## a-In-Ga-Zn-O (In:Ga:Zn = 3:1:1) containing an F_i defect, fluoride site at q = -1, F–In bond lengths 2.16, 2.25 and 2.49 Å, E$_F$ at the CBM, referenced to ½F$_2$
HISS results
remark: a learned potential made the glass; not checked against measurements; one site in one model
defect formation energy, q = -1: -3.87 eV

## the gas-phase ion-pair formation e⁻ + H2O2 → OH⁺ + OH⁻ + e⁻, parent molecule: hydrogen peroxide
ωB97M-V//ωB97X-D3(BJ) results
remark: not checked against measurements
thermodynamic threshold energy at 0 K: 13.34 eV

## HfO$_2$/SiO$_2$ on Si$_{0.75}$Ge$_{0.25}$(001) pseudomorphically strained to Si, O atom (bonded to 1 Si at 1.64 Å and 1 Hf at 1.96 Å with an angle of 128°; 2.0 Å into the amorphous SiO2 from the SiO2/HfO2 interface nearest the channel's upper face) in a stack
PBEsol ΔSCF on HSE06 geometries results
remark: atoms' shifts narrowly missed their lab check; one small model of the interface; the alloy is an ordered stand-in; a final state kept from drawing electrons into an empty level
O 1s core-level shift relative to the mean binding energy inside the amorphous SiO$_2$ on the channel's top face: -0.65 eV
oxygen 1s chemical shift excluding final-state screening, referred to the average photoemission line inside the amorphous SiO$_2$ on the upper surface of the channel: -0.14 eV
core-hole screening component of the oxygen 1s XPS shift from the mean peak position inside the amorphous SiO$_2$ covering the channel's top face: -0.51 eV

## Ru(CH$_2$CHCHCH$_2$)(CO)$_3$(g) + 11 O$_3$(g) → Ru(s) + 7 CO$_2$(g) + 3 H$_2$(g) + 11 O$_2$(g)
ωB97M-V with measured sublimation enthalpies results
remark: this method missed its lab check
enthalpy change of the reaction at 298 K: -45.22 eV

## (101) surface of α-cristobalite SiO$_2$ with 4.9 Q³ silanols/nm², band of the C-C stretch of CH bonded to two C and Hf (mixed with the skeletal bend at HfH bonded to five C, N and O; the lower in wavenumber of 2 such; one mode per cell) at the reacting site after the step O-Hf(C5H5)(NMe2)2* → O-HfH(C5H5)(NMe2)* + MeN=CH2 (earlier: HfCp(NMe2)3 binds at O-H and loses NMe2 as HNMe2), simulation cell of 1.6 nm²
rev-vdW-DF2 results
remark: not checked against measurements; the product may have lower forms
I$_{IR}$ per cell (E ⊥ surface): 0.3 km/mol

## amorphous silicon nitride with 20 at.% incorporated H (SiN:H, simulated as Si$_{44}$N$_{62}$H$_{26}$), one NH3 molecule, lowest-energy interstitial site of one cell, centre 2 Å from the nearest pristine host atom, shortest contact with the host N···H 1.86 Å, static configuration
r2SCAN+rVV10 results
remark: the glass is a bond-switching model; for the intact gas, which may also react with the glass
net charge of the molecule from Bader analysis: 0.03 e
bond length (maximum over the molecule's bonds): 1.022 Å
max. glass-atom displacement: 0.11 Å
strain energy of the glass network: 0.08 eV

## fragmentation of surface-bound MoO(NH)Cl$_2$ into surface-bound MoOCl$_2$ and NH on the (001) face of beta-Mo$_2$N terminated by molybdenum and nitrogen
r2SCAN+rVV10//rev-vdW-DF2 results
remark: the same calculation in rev-vdW-DF2 missed its lab check
barrier height from the adsorbed reactant to the transition state: 1.48 eV

## gas-phase reaction CH3CH(CH3)NCH2 → CH3CHCH3 + CH2N
a collision-limit estimate on r2SCAN-D4//PBE0-D3(BJ) with Lindemann falloff results
remark: not checked against measurements
decadic logarithm of the maximum rate coefficient in s⁻¹ at 300 °C in 100 Pa of N$_2$: -4.8